Calculated properties

pyrite-type SiN<sub>2</sub>, W substituting for Si (W<sub>Si</sub>), 1 in 16 by DFT-r2SCAN (remark: doubtful) -> maximum spin magnetic moment on a single atom 1.073 μ_B